First-principles data

Task: estimate the r2SCAN+rVV10 result for Ti at the CSL interface of Ir(111) with two graphene layers (one solute atom per 0.83 nm², matched at 13:16 surface cells, rotated by 13.9°, graphene strained by -0.5% and -0.5%) (remark: not checked against measurements; an idealized interface, with no sites tried inside the graphene).
Answer: fracture-surface segregation energy of a solute in Ir, from a bulk substitutional site to the Ir fracture surface, negative if bound -0.54 eV